First-principles data

1. 4H-CSi in P6$_3$mc, hexagonal, defect pair of vanadium at the silicon position and phosphorus at the carbon position, 4H polytype, charge +1, Cs but nearly C3v symmetry: r2SCAN average distance between the defect P atom and 3 neighboring Si atoms 2.164 Å, total spin moment m$_{spin}$ 1 μB